Simulation summary

When Cd2CrAl3O8 (R-3m) (+1.12% shear strain between [11-20] and [0001]) is calculated with HSE06, the avg. NN distance rNN is 1.963 Å, the shortest bond length from Cr to its first coordination sphere is 2.008 Å and the longest Cr bond length in the first coordination shell is 2.016 Å.

We ran r2SCAN on Sr3SiO (No. 62) ([010], [001] shear strain component = +6.75%) and found that its avg. NN distance rNN is 2.669 Å, its shortest bond length from Sr to its first coordination sphere is 2.538 Å and its longest Sr bond length in the first coordination shell is 2.600 Å.

We ran PBEsol on Li2BaCrO4 (I-42m) (spins 90° spiral) and found that its avg. NN distance rNN is 1.955 Å.

When FeNi2Au (No. 166) (+1.5% biaxial strain in (0001), no Poisson relaxation) is calculated with r2SCAN, the avg. NN distance rNN is 2.510 Å, the shortest bond length from Au to its first coordination sphere is 2.752 Å and the longest Au bond length in the first coordination shell is 2.761 Å.

We ran HSE06 on Al6BAs7 (No. 160) (+2.25% biaxial strain in (0001), no Poisson relaxation) and found that its avg. NN distance rNN is 2.407 Å, its shortest bond length from Al to its first coordination sphere is 2.465 Å and its longest Al bond length in the first coordination shell is 2.481 Å.

When CsIO3 (No. 160) (-1.6% biaxial strain parallel to (0001)) is calculated with r2SCAN (remark: doubtful: two programs disagree under PBEsol), the avg. NN distance rNN is 2.091 Å, the shortest bond length from O to its first coordination sphere is 1.813 Å and the longest O bond length in the first coordination shell is 1.813 Å.

When Mo3Au5 (No. 25) (constrained to the Mo3Pd5 lattice) is calculated with r2SCAN, the avg. NN distance rNN is 2.664 Å and the average Au-site bond length (12 nearest neighbors) is 2.791 Å.

We ran PBEsol on MnH2 (No. 60) (constrained to the MgH2 lattice) and found that its avg. NN distance rNN is 1.842 Å and its average Mn-site bond length (6 nearest neighbors) is 1.917 Å.

When CdHg3S2Te2 (R3m) (+2% uniaxial strain along [1-100], other dimensions held) is calculated with r2SCAN, the avg. NN distance rNN is 2.671 Å, the shortest bond length from Hg to its first coordination sphere is 2.560 Å and the longest Hg bond length in the first coordination shell is 2.857 Å.

We ran r2SCAN+rVV10 on ordered Zn0.5Hg0.5S (No. 11) (constrained to the CdHgS2 lattice) and found that its avg. NN distance rNN is 2.342 Å and its average Zn-site bond length (3 nearest neighbors) is 2.332 Å.

We ran HSE06 on Al2B4As3PSb2 (Cm) (+3% uniaxial strain along [010], other dimensions held) and found that its avg. NN distance rNN is 2.178 Å, its shortest bond length from Sb to its first coordination sphere is 2.255 Å and its longest Sb bond length in the first coordination shell is 2.296 Å.

When Cu3AsS4 (No. 215) (+3% strain along [001], no Poisson relaxation) is calculated with r2SCAN, the avg. NN distance rNN is 2.295 Å, the shortest bond length from S to its first coordination sphere is 2.289 Å and the longest S bond length in the first coordination shell is 2.319 Å.

We ran PBEsol on RbFeI3 (No. 194) (AFM ↑↓↑↓) and found that its avg. NN distance rNN is 3.016 Å.

We ran PBEsol on Fe3Pt2 (No. 139) (constrained to the Fe3Co2 lattice) and found that its avg. NN distance rNN is 2.356 Å and its average Pt-site bond length (8 nearest neighbors) is 2.549 Å.

When CdZn2Se3 (No. 156) (constrained to the CdZn2S3 lattice) is calculated with PBEsol, the avg. NN distance rNN is 2.361 Å and the average Se-site bond length (4 nearest neighbors) is 2.395 Å.

When SiGe3 (P3m1) (+3% biaxial strain in the (0001) plane, other dimensions held) is calculated with r2SCAN, the avg. NN distance rNN is 2.456 Å, the shortest bond length from Si to its first coordination sphere is 2.418 Å and the longest Si bond length in the first coordination shell is 2.461 Å.

We ran HSE06 on ZnCdGe2P2As2 (C2) (+4.5% shear strain between [010] and [100]) and found that its avg. NN distance rNN is 2.395 Å, its shortest bond length from Zn to its first coordination sphere is 2.406 Å and its longest Zn bond length in the first coordination shell is 2.485 Å.

When BaSc2FeO6 (No. 148) ([0001], [1-100] shear strain component = +1.5%) is calculated with PBEsol, the avg. NN distance rNN is 1.995 Å, the shortest bond length from O to its first coordination sphere is 1.874 Å and the longest O bond length in the first coordination shell is 2.205 Å.

We ran r2SCAN on Ta3Nb2VAs3P3 (No. 5) (+4.5% strain along [001], no Poisson relaxation) and found that its avg. NN distance rNN is 2.550 Å, its shortest bond length from As to its first coordination sphere is 2.578 Å and its longest As bond length in the first coordination shell is 2.705 Å.

When Nb4Ni3 (P6/mmm) (on the lattice of Nb4Au3) is calculated with r2SCAN, the avg. NN distance rNN is 2.702 Å and the average Ni-site bond length (12 nearest neighbors) is 2.865 Å.

When Y3CoTe (No. 11) ([010], [100] shear strain component = +1.5%) is calculated with r2SCAN, the avg. NN distance rNN is 2.849 Å, the shortest bond length from Te to its first coordination sphere is 3.152 Å and the longest Te bond length in the first coordination shell is 3.305 Å.

We ran r2SCAN on RbNbCl6 (No. 12) (constrained to the RbVCl6 lattice) and found that its avg. NN distance rNN is 2.489 Å and its average Nb-site bond length (6 nearest neighbors) is 2.359 Å.

We ran PBEsol on NaAlTe2 (I-42d) (on the lattice of AgAlTe2) and found that its avg. NN distance rNN is 2.626 Å and its average Na-site bond length (4 nearest neighbors) is 2.836 Å.

We ran r2SCAN on Ca3RuS6 (No. 167) (constrained to the Sr3RuS6 lattice) and found that its avg. NN distance rNN is 2.532 Å and its average Ca-site bond length (8 nearest neighbors) is 3.049 Å.

When SnCdSSe (No. 59) (constrained to the SnGeSSe lattice) is calculated with PBEsol, the avg. NN distance rNN is 2.749 Å and the average Cd-site bond length (6 nearest neighbors) is 2.772 Å.

When LaCoGaSi (No. 63) (constrained to the LaPtGaSi lattice) is calculated with PBEsol, the avg. NN distance rNN is 2.599 Å and the average Co-site bond length (5 nearest neighbors) is 2.413 Å.

We ran r2SCAN on LaCu2Ga2 (No. 129) (constrained to the LaRh2Ga2 lattice) and found that its avg. NN distance rNN is 2.653 Å and its average Cu-site bond length (first coordination sphere) is 2.506 Å.

We ran r2SCAN on Y9In3O2 (No. 164) ([11-20], [1-100] shear strain component = +5.4%) and found that its avg. NN distance rNN is 2.594 Å, its shortest bond length from Y to its first coordination sphere is 2.341 Å and its longest Y bond length in the first coordination shell is 2.446 Å.

We ran r2SCAN on Cu3AgSn5 (I-4m2) (on the lattice of Cu3AgIn5) and found that its avg. NN distance rNN is 2.668 Å and its average Sn-site bond length (first coordination sphere) is 2.858 Å.

We ran HSE06+D3 on Ti2Br3ClI2 (No. 6) ([001], [010] shear strain component = +3%) and found that its avg. NN distance rNN is 2.538 Å, its shortest bond length from I to its first coordination sphere is 2.713 Å and its longest I bond length in the first coordination shell is 2.830 Å.

When MnHfF6 (No. 225) (up-up-down-down antiferromagnetic order) is calculated with PBEsol, the avg. NN distance rNN is 2.003 Å.

When CdSn3Zn2O6 (No. 35) (constrained to the MgSn3Zn2O6 lattice) is calculated with r2SCAN+D3(BJ), the avg. NN distance rNN is 2.064 Å and the average Cd-site bond length (4 nearest neighbors) is 2.237 Å.